Simulation summary

Al2GaP3O12 (space group C2) by LAK (remark: doubtful: it includes the strain energy of another functional's geometry) => energy of mixing from GaPO4 and AlPO4 in the P3121 structure 0.378 meV/atom